DFT results

Calculations on TaWMo2S8 (P-6m2) with PBE+D3(BJ) (remark: doubtful) yield a density of states within about 0.4 eV of the Fermi level of 0.174 states/eV per atom. With HSE06, we obtain for arsenic on the sulfur site in wurtzite cadmium sulphide (25% As-doped, under -0.8% (0001) epitaxial strain) (remark: doubtful: the step to a band edge, which was taken from another method's bands, may not hold here) a computed gap between filled and empty levels of 0.000 eV. With LDA, we obtain for Li2Sn5 (P4/mbm, #127) (remark: doubtful) a density of states within about 0.4 eV of the Fermi level of 0.323 states/eV per atom. Calculations on the (100) surface of SnSiO4 (P-421m) (4.5 Å film) with GGA-PBEsol yield a computed band gap of 2.6 eV.